Q: What does ωB97X-D3(BJ) give for gaseous LaCp2H (name: bis(cyclopentadienyl)hydridolanthanum)?
A: The Hirshfeld charge on the La atom is 0.64 e, the Hirshfeld charge on each cyclopentadienyl ligand is -0.17 e and the Hirshfeld charge on the lone H on the central La is -0.29 e.